tantalum nitride (TaN) (space group Fm3̄m), pure shear stress on the (110) plane in the [11̄0] direction
functional: RPBE
remark: in r2SCAN the structure is unstable, or nearly so, even before it's strained
true (Cauchy) shear stress when sheared by 1.4%: 3.86 GPa
true (Cauchy) shear stress when sheared by 3.5%: 8.87 GPa
true (Cauchy) shear stress when sheared by 7%: 14.4 GPa
true (Cauchy) shear stress when sheared by 10.5%: 17.7 GPa
true (Cauchy) shear stress when sheared by 12.2%: 18.5 GPa
true (Cauchy) shear stress when sheared by 14%: 18.7 GPa

gaseous SnH2(NMe2), name: (dimethylamido)dihydridotin
functional: ωB97M-V without VV10//ωB97X-D3(BJ)
remark: not checked against measurements
rotationally averaged electronic polarisability in the static limit: 13.1 Å^3

MoBr4 (space group C2/m)
functional: optB88-vdW//rev-vdW-DF2
remark: not checked against measurements; open d shells are described poorly without a U
formation energy from the elements (from solid Mo and Br₂ gas): -0.85 eV atom⁻¹

amorphous In-Ga-Zn oxide (In:Ga:Zn = 3:1:2), In atom (bonded to 6 O; 3.92 Å from the defect) at an O vacancy holding two H (charge 0; as two H on metals; the missing O was bonded to 2 In, 1 Ga and 1 Zn; nearest metals In at 2.1 Å, In at 2.1 Å, Ga at 2.3 Å, Zn at 2.8 Å and Ga at 3.3 Å)
functional: r²SCAN
remark: such values missed their lab check, which had only other elements; a learned potential made the glass; includes a lasting rearrangement of the glass
C_Q(¹¹⁵In): 248 MHz
asymmetry parameter of the nuclear quadrupole interaction: 0.63

HCl-adsorbed a-Al₂O₃ (5.4 HCl/nm², initially bare surface), surface unit cell of 1.11 nm²
functional: rev-vdW-DF2//r2SCAN+rVV10
remark: a rebuilt layer, which a real surface needn't reach; one patch of a glass that a learned potential made
change in vacuum level on surface modification, aligned to the potential in the slab interior: 1.25 eV

Sb:Hf₀.₅Zr₀.₅O₂ in the antipolar Pbca phase, 6.25 cation% Sb, with compensating V_O on 1.56% of O sites, cell and ions relaxed to zero stress, single Hf₁₅Zr₁₅Sb₂O₆₃ SQS cell
functional: r2SCAN+rVV10
volume per cation: 33.60 Å^3

trimethylaluminum (TMA) adsorbed on clean Re(0001), adsorbed as the whole molecule, 0.95 per square nanometre
functional: vdW-DF2
remark: the same calculation in r2SCAN+rVV10 missed its lab check
E_ad with ½ E(Al2Me6) as the gas-phase reference: -0.52 eV

rutile magnesium fluoride (space group P4₂/mnm), tin on the magnesium site (Sn_Mg)
functional: r2SCAN with HSE06 band edges
remark: a charge may not be stable
zero-phonon line for electron capture in charge state +1: 4.98 eV
Franck–Condon shift for electron capture at charge +1: 2.08 eV
mean phonon energy of the q → q − 1 electron-capture transition with q = +1: 62 meV
lower bound on the Huang–Rhys factor S for electron capture in charge state +1: 33.4
classical electron capture barrier for charge state +1: 1.01 eV
emission linewidth at room temperature for electron capture by the +1 charge state: 0.93 eV